First-principles data

TiCo3Al2 [Cmmm], (010) surface, 6.1 Å film by BEEF-vdW => magnetic moment 0.00 μB per atom